Computed values

α-Al2O3, phosphorus-for-aluminum substitution (P_Al), net spin moment: 0 μB for charge 0, 1 μB for charge -1; HSE06 hybrid DFT (remark: such energies were too low in their lab check); E_abs for electron photoemission to the conduction band from q = -1 (vertical) 4.56 eV; Eem^vert (h⁺ capture, initial q = -1) 3.56 eV
Rh3Pb2S2 [R-3m], r2SCAN structure; PBEsol + Boltzmann transport with a constant mean free path (remark: the same calculation in r2SCAN missed its lab check); apparent carrier concentration from the magnitude of the mean Hall coefficient at 295 K 1.23 ×10²² cm⁻³; Hall mobility per nm of mean free path at 295 K 2.38 cm²/(V s)
the first transition state in the aqueous cleavage of the Si-C bond of Si(OH)3-CH=CH2 (a cluster model of a low-k film, as made or after a plasma) by HF2⁻, 3 further explicit waters, etchant at 1 mol/L, associative path; at this point: Si-F forms; B3LYP-D4/C-PCM; Si–C distance to the leaving group 1.853 Å; absolute value of the imaginary frequency 158 cm⁻¹; incipient Si–F bond length 2.238 Å; attack angle relative to the bond to the leaving group 82 °
hafnium oxide (HfO2) [Pca2_1], zirconium-for-hafnium substitution (Zr_Hf), lowest-energy configuration for each charge state; DD-r2SCAN (remark: the supercell may bias an open shell's anisotropy; not checked against measurements); strain derivative of the defect formation energy, dE_f/dε, for biaxial tension in the (001) plane, q = -1, EF at the VBM -75 meV/%; linear coefficient of E_f(ε) for uniaxial stress in the [100] direction, ε > 0 in tension, charge state -1, εF at the VBM 8 meV/%
unimolecular decomposition of BeH2(g) to BeH(g) and H(g); B2GP-PLYP-D3(BJ)//ωB97X-D3(BJ) (remark: not checked against measurements); BDE(0 K) 3.87 eV
amorphous gallium zinc oxide with an atomic Ga:Zn ratio of 1:2, Ga atom (bonded to 5 O; 3.88 Å from the defect) at interstitial H (charge -1; as H on metal; nearest metals Zn at 1.7 Å, Zn at 1.7 Å, Zn at 2.6 Å, Ga at 2.6 Å and Zn at 3.4 Å); r2SCAN meta-GGA (remark: such values missed their lab check; a learned potential made the glass; usually not the lowest form at this charge); C_Q (e²qQ/h) of ⁷¹Ga 7.6 MHz; ηQ 0.89
GeH4 adsorbed on bare Si0.5Ge0.5(100), with buckled dimers (p(2×2)), coverage 0.82 per nm², intact; r2SCAN+rVV10 (remark: one random arrangement of the alloy); net Bader charge of the adsorbate -0.02 e; vacuum level shift upon adsorption -0.43 eV
rock salt AlN with Gd on 8.33% of the cation sites, stress-free, one quasi-random Al44Gd4N48 cell; GGA-PBEsol (remark: the same calculation in r2SCAN+rVV10 missed its lab check); ΔE vs. wurtzite (B4) 275.5 meV per formula unit
the reaction MoCpN* → MoN* + (Cp)* on Mo(111); RPBE//rev-vdW-DF2 (remark: DFT didn't follow the whole path); forward activation barrier from the adsorbed reactant 1.11 eV
hafnium zirconium oxide (HfZrO4) [Cmmm], germanium-for-zirconium substitution (Ge_Zr), optimal growth conditions for doping, Ge at -3.38 eV and Zr at -9.04 eV on a chemical-potential scale where the pure elements are 0; r2SCAN with HSE06 band edges + a polaron self-interaction correction (remark: the host itself is unstable; the chemical potentials are unsure; not checked against measurements); formation energy at the VBM for charge state +1 0.08 eV
SnI2⁺ (rearranged) + F + 2e⁻ channel in the electron ionization of gas-phase SnFI2; ωB97M-V//ωB97X-D3(BJ) (remark: not checked against measurements); thermochemical threshold at 0 K 11.93 eV
amorphous InGaZnO4 surface with OH at an areal density of 6.9 nm⁻², Al atom (in AlClHO; bonded to O and Cl, and to 2 O of the surface) of the adsorbed product of the step O-AlCl2* + H2O → O-AlCl(OH)* + HCl (earlier: AlCl3 monomer binds at O-H and loses Cl as HCl), θ = 0.86 nm⁻²; PBEsol ΔSCF on r2SCAN+rVV10 geometries (remark: its lab check passed, but had no case like this; one small patch, and a learned potential made the glass; the surface is metastable, as it has a lower form; its calibration, in a metal, may not carry over; the product may have lower forms); Al 2p3/2 binding energy (referenced to the vacuum level of the adsorbate-free surface, calibrated to one measured line) 78.36 eV
intermetallic Al3Ir [P6_3/mmc], site-exchange disorder, long-range order parameter S = 0.75, with 1 fully ordered and 0 fully disordered; r2SCAN on PBEsol geometries (remark: the perfect host distorts too; the lattice partly rebuilt itself on relaxing); density of states at the Fermi level 0.22 states/(eV atom); per-atom energy increase over the pristine crystal 0.142 eV/atom
bare W(110), ordered monolayer of the alkyne C14H26 (R-C≡CH → RCC* + ½ H2, R = dodecyl), 4.72 molecules per nm², 1 per cell; optB88-vdW on rev-vdW-DF2 geometries (remark: not checked against measurements); energy change per molecule on reaction of the gas with the uncoated surface (negative if energy is released) -4.82 eV
an isolated pair of neutral K and As atoms, lowest electronic state found, the interaction energy over the bare nuclei's repulsion; scalar-relativistic r2SCAN (remark: not checked against measurements); V(r)/[Z₁Z₂e²/(4πε₀r)] at a separation of 1.1 Å 0.00903; V(r)/[Z₁Z₂e²/(4πε₀r)] at a separation of 1.2 Å 0.00650; V(r)/[Z₁Z₂e²/(4πε₀r)] at a separation of 1.3 Å 0.00466; V(r)/[Z₁Z₂e²/(4πε₀r)] at a separation of 1.4 Å 0.00335; V(r)/[Z₁Z₂e²/(4πε₀r)] at a separation of 1.5 Å 0.00242; V(r)/[Z₁Z₂e²/(4πε₀r)] at a separation of 1.6 Å 0.00176
aqueous cleavage of the In-O bond of In(OH)2(H2O)-OZn(OH)(H2O)2 (a cluster model of an oxide of In, Ga, Zn or Sn, such as IGZO or ITO) by HF with H3O⁺, 3 additional explicit water molecules, 1 M preassociated etchant, incoming ligand binds to the metal first; ωB97M-V/SMD//B3LYP-D4 (remark: this method missed its lab check; the metal has fewer neighbors than in many solids, so may react far more easily than its film; the metal may hold too few waters; ωB97M-V's barriers on metals are below measured ones; forms with a further bridge, which can be much lower, were left out); activation free energy at 25 °C (largest rise from the reactants or any earlier minimum) 44.4 kJ mol⁻¹; log10 k (Eyring, per bond, k in s⁻¹, 25 °C, 1 M preassociated etchant) 5.0
GaN with 29.2% cation-site Sc doping in the layered-hexagonal (h-BN-type) phase, layers held planar, zero stress, one Ga34Sc14N48 special quasirandom structure (SQS); GGA-PBEsol (remark: not checked against measurements); ΔE vs. wurtzite (B4) 215.6 meV per formula unit
NiSi2 [Fm-3m], interstitial W; r2SCAN meta-GGA (remark: the real crystal may never be dilute in its defects); relaxation volume V_rel calculated with a supercell of 192 lattice sites 15.1 Å^3; distance from the point-defect atom to the closest silicon atom 2.49 Å; Q_Bader(W), defect atom 0.13 e
Sn on B's site beside a vacancy of N in free-standing monolayer h-BN; r2SCAN+rVV10 + spin-orbit coupling (remark: the conduction band edge is a weakly bound state; such values missed their lab check); (+1/0) level's depth below the conduction band minimum 5.28 eV; (0/−1) level's depth below the conduction band minimum 1.15 eV
clean Si(001)-2×1, band of the Ge-Si stretch of SiH bonded to two Cl and Ge (mixed with the skeletal bend at SiH bonded to two Cl and Ge; one mode per cell) at the reacting site after the step SiH2Cl2(g) → SiHCl2* + H* (at neighbouring atoms of two dimers in one row (bare Ge and bare Ge)), 2.4 nm² cell; r2SCAN+rVV10 (remark: the product may have lower forms); average bond length for the stretching mode 2.359 Å; Cartesian interatomic force constant along the bond 9.2 eV/Å²; proportion of the band due to the named motion 66 %
a-SiO2 slab with 4.1 surface OH per nm², reaction O-H* + Ru(C6H6)(chd) → O-Ru(C6H6)(chd·H)* (Ru(C6H6)(chd) = (benzene)(1,3-cyclohexadiene)ruthenium) at a full inhibitor layer of bis(dimethylamino)dimethylsilane (bound by SiMe2(NMe2)2 + H* → SiC4H12N* + C2H7N; 2.1 per nm²), less one molecule per cell,, 1.45 nm² periodic slab, gas held at 10 Pa; transition-state theory on r2SCAN+rVV10 (remark: not checked against measurements; from a constrained structure, not a true saddle; one patch of a glass that a learned potential made; the reference layer relaxed to a lower form; the slab has a lower form; with estimated vibrations); activation energy for reaction out of the adsorbed state from the Arrhenius equation at 250 °C 1.84 eV; base-10 logarithm of the Arrhenius A factor for reaction from the adsorbed precursor state in s⁻¹ at 250 °C 12.5; decadic logarithm of the rate coefficient in s⁻¹ for reaction out of the adsorbed state at 250 °C -5.3; log10 kr (reverse reaction, kr in s⁻¹) at 250 °C 0.4; log10 of the forward turnover frequency in s⁻¹ at 250 °C, neglecting the reverse reaction -12.5
layered h-GaN (constrained to planar sheets), coherent with the wurtzite (0001) plane under -1% biaxial strain; r2SCAN+rVV10; crystal volume per cation-sublattice site 22.13 Å^3; c/a ratio 1.643; average in-plane stress (positive = tensile, negative = compressive) -25.9 GPa
gas-phase dissociation WCp(CO)2(NO)⁻ → WCp(CO)(NO)⁻ + CO; ωB97M-V//ωB97X-D3(BJ) (remark: not checked against measurements; far from the other functionals); energy of dissociation at 0 K 1.62 eV
amorphous oxide with a metal composition of In:Ga:Zn = 3:1:2, Ga atom (neighbours O at 1.85, 1.91, 1.96, 1.98 and 2.00 Å; nearest metal Zn at 2.95 Å; 2.64 Å from the defect) at interstitial H (charge +1; as a hydroxyl; nearest metals Zn at 2.4 Å, In at 2.5 Å, Ga at 2.6 Å, Ga at 2.9 Å and In at 2.9 Å); LAK ΔSCF on r2SCAN geometries (remark: not checked against measurements; a learned potential made the glass; includes a lasting rearrangement of the glass; without the cell's charged background, about 0.2 eV higher per unit of positive charge); ΔBE(Ga 2p) relative to the Ga mean in the defect-free film -0.50 eV